Calculated properties

double perovskite Ba2YSbO6, (110)-oriented surface, 2 O termination above Ba2YSbO2, from the bulk band edges by HSE06 -> CBM depth below vacuum 1.01 eV
LaCu2O4 [C2/c], (111)-oriented surface, Cu termination above O, from the bulk band edges by HSE06 -> CBM depth below vacuum 4.29 eV
Zn2SeS [P3m1], (01-12) surface, ending in half a plane of Zn over Se, from the bulk band edges by HSE06 -> CBM depth below vacuum 3.77 eV
Sn5O6 [P2_1/c], (100)-oriented surface, Sn termination above O and O, from the bulk band edges by HSE06 -> CBM depth below vacuum 3.03 eV
K2CuCl4·2H2O [P42/mnm], (101) surface, ending in H over Cl, from the bulk band edges by r²SCAN -> CBM depth below vacuum 4.23 eV
ordered CdSe0.5S0.5 [I-42d], (110)-oriented surface, Cd2SeS termination above Cd2SeS, from the bulk band edges by r2SCAN+rVV10 -> CBM depth below vacuum 4.90 eV
barium hexahydroxocuprate(II) [P2_1/c], (010)-oriented surface, H termination above half a plane of O4H2 and BaH, from the bulk band edges by HSE06 -> CBM depth below vacuum 0.92 eV
Sr3LaP3 [P2_13], (210)-oriented surface, 2 Sr termination above P, from the bulk band edges by HSE06 -> CBM depth below vacuum 1.50 eV
BiCuO3 [Pnma], (001)-oriented surface, half a plane of Bi2Cu2 termination above O, 2 O, 2 O, O, Bi2Cu2 and O, from the bulk band edges by HSE06 -> CBM depth below vacuum 5.05 eV
Cu2GaAlSe4 [I-42m], (103)-oriented surface, half a plane of Cu termination above Se and Al, from the bulk band edges by r²SCAN -> CBM depth below vacuum 4.38 eV
MnSc2O4 [Fd-3m], (100)-oriented surface, half a plane of Mn termination above 2 O, from the bulk band edges by HSE06 -> CBM depth below vacuum 1.01 eV
KPrF4 [Pnma], (100)-oriented surface, half a plane of F termination above 2 F and F, from the bulk band edges by HSE06 (remark: 4f levels left out) -> CBM depth below vacuum 0.06 eV
Cd2OS [Cm], (30-1)-oriented surface, 2 Cd termination above CdO2S2, from the bulk band edges by r²SCAN -> CBM depth below vacuum 5.28 eV
MgPdF6 [R-3], (01-12)-oriented surface, F termination above 2 F, from the bulk band edges by HSE06 -> CBM depth below vacuum 6.85 eV
monoclinic argentic oxide, (10-1)-oriented surface, O termination above 2 Ag, from the bulk band edges by r²SCAN -> CBM depth below vacuum 5.52 eV
Ag2CdZn3Ga2S8 [P1], (011)-oriented surface, Ag termination above S, from the bulk band edges by r²SCAN -> CBM depth below vacuum 4.20 eV